| Crystal | Symmetry | System | Theory | Remark | Result |
|---|---|---|---|---|---|
| BaMg2AgIn | I4mm | - | DFT-PBEsol | - | density of states within about 0.4 eV of the Fermi level 0.711 states/eV per atom |
| Zr3C2O | C2/m | F substituting for O, 1 in 6 | DFT-r2SCAN | - | density of states within about 0.4 eV of the Fermi level 0.259 states/eV per atom |
| Ag₂AlTeSe₄ | P1 | Ge substitutional on Al, sublattice concentration 1/4 | DFT-r2SCAN | - | density of states within about 0.4 eV of the Fermi level 0.360 states/eV per atom |
| NbNiB | P-62m | Co substitutional on Ni, sublattice concentration 1/9 | vdW-DF2 | - | density of states within about 0.4 eV of the Fermi level 0.613 states/eV per atom; spin polarisation near the Fermi level -2.37 %; net spin moment of the cell 0.919 μB; largest spin moment on one atom 0.679 μB |
| Mg8CuAuO10 | P4/m | - | DFT-r2SCAN | - | density of states within about 0.4 eV of the Fermi level 0.285 states/eV per atom |
| In₂S₂Se | C2/c | Pb substitutional on In, sublattice concentration 1/12 | DFT-PBEsol | - | density of states within about 0.4 eV of the Fermi level 0.096 states/eV per atom |
| Rb₂NbCl₆ | Fm-3m | - | HSEsol | doubtful: the cells may be in different spin or electronic states, so their differences needn't come from the stated change | density of states within about 0.4 eV of the Fermi level 0.771 states/eV per atom |
| A15 Nb3Al | Pm-3n | Pt substituting for Al, 25% Pt | r2SCAN+SOC | - | density of states within about 0.4 eV of the Fermi level 0.977 states/eV per atom |
| L12 Ni3Fe | Pm-3m | Re substituting for Fe, 1 in 8 | vdW-DF-cx | - | density of states within about 0.4 eV of the Fermi level 0.953 states/eV per atom; spin polarisation near the Fermi level -48.73 %; net spin moment of the cell 34.26 μB; largest spin moment on one atom 2.916 μB |
| HfTiPt₂Se₆Te₂ | P1 | - | optB88-vdW | - | density of states within about 0.4 eV of the Fermi level 0.277 states/eV per atom |
| Hf₂TaMoSi₂ | Pmn2₁ | - | DFT-PBEsol | - | density of states within about 0.4 eV of the Fermi level 0.296 states/eV per atom; shear modulus (Hill average) 115.9 GPa; Young's modulus (Hill average) 289.2 GPa; Poisson's ratio (Hill average) 0.248; longitudinal speed of sound in a polycrystal 5.491 km/s; transverse speed of sound in a polycrystal 3.180 km/s |
| NbSnPt₂S₈ | C2/m | neutral S-site vacancy (site 3 of 4), supercell of 24 atoms | DFT (LDA) | - | density of states within about 0.4 eV of the Fermi level 0.329 states/eV per atom |
| MnFeAs | P-62m | Ge substitutional on As (next to 6 Fe and 3 Mn), sublattice concentration 1/9 | DFT-PBEsol | - | density of states within about 0.4 eV of the Fermi level 0.571 states/eV per atom; spin polarisation near the Fermi level -47.34 %; net spin moment of the cell 39.28 μB; largest spin moment on one atom 2.987 μB |
| Ta2Nb2Ru | C2/m | - | DFT-HSE06 | - | density of states within about 0.4 eV of the Fermi level 0.490 states/eV per atom |
| NbW₂MoS₈ | Pmm2 | Bi substitutional on W (site 2 of 2), sublattice concentration 1/4 | r2SCAN-L | - | density of states within about 0.4 eV of the Fermi level 0.418 states/eV per atom |
| Mg₃Y₃PtSi₂ | P31m | As substitutional on Si, sublattice concentration 1/12 | MS0 | - | density of states within about 0.4 eV of the Fermi level 0.338 states/eV per atom |